Simulation summary

formula; space group; system; functional; energy above the competing phase assemblage in the local-density approximation [meV atom⁻¹]
ZrTa2B4; Immm; compare: mixture; LDA against the same mixture relaxed again; 22
W2OsB2; Pnnm; compare: mixture; LDA against the same mixture relaxed again; 40
BaBi2; P21/m; compare: mixture; LDA against the same mixture relaxed again; -12